Simulation summary

With r2SCAN, we obtain for an O atom (neighbours In at 2.08 Å (which has 5 O), In at 2.12 Å (4 O), In at 2.38 Å (4 O); H at 2.25 Å; 2.16 Å from the defect) at an O vacancy holding one H (charge -1; as H on metal; the missing O was bonded to 3 In and 1 Ga; nearest metals In at 1.6 Å, In at 1.8 Å, In at 2.2 Å, Zn at 3.5 Å and Ga at 3.6 Å) in amorphous InGaZnO4 (remark: such values missed their lab check; a learned potential made the glass; metals trap two of the electrons, and in HSE06 such forms are almost never as stable as charge +1) a ¹⁷O C_Q of 5.01 MHz and an EFG asymmetry parameter η of 0.31.